Computed values

1. bare W(110), W atom (in C5O5W; bonded to 5 C, and to 3 W of the surface) of the adsorbed product of the step W(CO)6 → W(CO)5* + CO*, coverage 0.88 per nm²: RPBE ΔSCF on r2SCAN+rVV10 geometries (remark: its lab check passed, but had no case like this; the product may have lower forms; less sure for a transition metal in a compound) binding energy of the W 4f7/2 photoemission line (zero at the Fermi level, calibrated using one measured line) 31.06 eV, tungsten 4f7/2 core-electron binding energy shift (ΔCEBE) from the same level in the substrate -0.33 eV
2. (110)-oriented silicon with hydrogen surface termination outside the reaction site, band of the bend of SiH bonded to three Si (4 modes per cell) at the reacting site after the step SiH3Cl(g) → SiH3* + Cl* (at two bonded surface atoms (bare Si and bare Si)), in-plane cell area of 1.3 nm²: DFT-PBEsol (remark: not checked against measurements; the product may have lower forms) IR intensity per cell from the dynamic dipole normal to the surface 1.3 km/mol
3. CO on S's site in free-standing monolayer 2H-MoS2: r2SCAN+rVV10 (remark: such values missed their lab check) (1+/0) thermodynamic transition level above the valence band edge -0.22 eV, (1+/0) thermodynamic transition level below the conduction band edge 1.99 eV, (+1/0) charge transition level relative to the vacuum level -6.38 eV, (0/1−) thermodynamic transition level above the valence band edge 1.19 eV, (0/1−) thermodynamic transition level below the conduction band edge 0.58 eV, (0/-1) charge transition level relative to the vacuum level -4.97 eV
4. N/Pt(111) (single adatom): DFT-PBEsol (remark: the same calculation in r2SCAN+rVV10 missed its lab check on barriers) Ea for hopping along the fast-diffusion direction 0.855 eV
5. amorphous In-Ga-O with In:Ga = 1:2, Ga atom (neighbours O at 1.86, 1.87, 1.88 and 1.89 Å; nearest metal Ga at 2.91 Å; 2.47 Å from the defect) at interstitial H (charge +1; as a hydroxyl; nearest metals Ga at 2.5 Å, In at 2.6 Å, In at 2.6 Å, In at 2.9 Å and In at 2.9 Å): r2SCAN ΔSCF (remark: not checked against measurements; a learned potential made the glass; includes a lasting rearrangement of the glass; without the cell's charged background, about 0.2 eV higher per unit of positive charge) Ga 2p binding energy relative to the average for gallium in the defect-free film 0.43 eV
6. tin-doped GaAs (F-43m) with a dopant concentration of 8.1×10²⁰ atoms/cm³ (3.7% of the gallium replaced), without spin-orbit coupling, periodic arrangement of neutral dopant atoms, undoped bulk r2SCAN cell dimensions: HSE06 on r2SCAN geometries (remark: this method missed its lab check) shift of the absorption onset to higher energy on filling the rigid bands of the undoped host with as many electrons 0.811 eV, m*e,opt of the undoped host in the RBA at matched carrier density 0.204 m_0, unscreened intraband plasma energy ħω_p of the dopant-free host with the Fermi level rigidly shifted to the same electron density 2.34 eV
7. outward diffusion of N at the Cu(111) surface, 2.0 N atoms/nm², from its most stable site up to 2.15 Å deep to that on the surface: r2SCAN+rVV10 on rescaled rev-vdW-DF2 geometries overall ΔE‡ (no ZPE correction) 0.42 eV
8. gas-phase ion-pair formation e⁻ + InMe2(OiPr) → InMe(OiPr)⁺ + CH3⁻ + e⁻: B2GP-PLYP-D3(BJ)//ωB97X-D3(BJ) (remark: not checked against measurements) thermodynamic threshold energy at 0 K 8.92 eV
9. CHCCH adsorbed on the N termination of epsilon-TaN(10-11): rev-vdW-DF2 adsorbate net charge from Bader charge analysis -1.09 e, adsorption-induced work function shift Δφ for a surface area of 1.12 nm² per adsorbate -0.01 eV, upper end of the adsorbate's harmonic vibrational spectrum 3016 cm-1
10. amorphous HfO2 with 6.7 F per nm², etch step HBr(g) → Br (on 1 Hf) + H (on 1 O) (HBr splitting its H-Br bond, starting over Hf and O), 1.19 nm² cell: r2SCAN+rVV10 (remark: one patch of a glass that a learned potential made; the surface is metastable, as it has a lower form) zero-point energy change upon adsorption prior to reaction 0.04 eV, ΔZPE of reaction (separated reactants → product) 0.15 eV
11. second intermediate in the aqueous cleavage of the Si-O bond of SiF3-OSi(OSiH3)3 (a cluster model of SiO2) by acid hydrolysis with H3O⁺, 3 further explicit waters, etchant at 1 mol/L, associative path; at this point: adduct: ωB97M-V/SMD//B3LYP-D4 WBI(Si–O_leaving) 0.67, IAO atomic charge at the Si centre 2.02 e, IAO-derived partial atomic charge on the O being displaced -1.01 e
12. dissociative (e,2e) reaction of gas-phase GaH2I leading to neutral GaH2 and the I⁺ ion: ωB97M-V//ωB97X-D3(BJ) (remark: not checked against measurements) thermodynamic threshold energy at 0 K 13.52 eV
13. CuAu-I ordered In0.5Ga0.5As, H–vacancy defect pair (H_i–V_As), net charge +2 e, In/Ga ordering on alternate (001) planes, unlike the near-random real alloy: DFT-r2SCAN (remark: such values missed their lab check; one k-point can split like atoms by about 0.3 eV) initial-state As 3d core-level binding energy shift relative to the pristine crystal, averaged over 4 atoms at 4.0 Å from the defect center (lower value of 2 inequivalent site types at that distance) 0.39 eV, initial-state As 3d core-level binding energy shift relative to the pristine crystal, averaged over 2 atoms at 4.0 Å from the defect center (higher value of 2 inequivalent site types at that distance) 0.58 eV, As 3d core-electron binding energy shift ΔCEBE referenced to defect-free bulk (initial-state model, mean of 4 atoms at a distance of 4.4 Å from the defect centre) 0.57 eV
14. splitting of chemisorbed SiBrI2 into adsorbed SiI2 and a bromine adatom on Si-terminated NbSi2(10-12): rev-vdW-DF2 (remark: not checked against measurements; the surface itself rearranges) reaction energy relative to isolated adsorbed species, without coadsorbate interactions -0.50 eV
15. gas-phase electron-impact dissociative ionization e + ZnCl(OSiH3) → ZnCl⁺ + SiH3O + 2e: PBE0-D3(BJ)//ωB97X-D3(BJ) (remark: not checked against measurements) thermodynamic threshold energy at 0 K 13.14 eV
16. gaseous V(SH)4: PBE0-D3(BJ) dipole moment 0.01 D, highest occupied molecular orbital (HOMO) energy -7.66 eV, calculated HOMO–LUMO gap 4.11 eV, zero-point vibrational correction 97.0 kJ mol⁻¹, S°(298 K) 413 J/(mol K), calculated harmonic wavenumber of the strongest IR absorption band 435 cm-1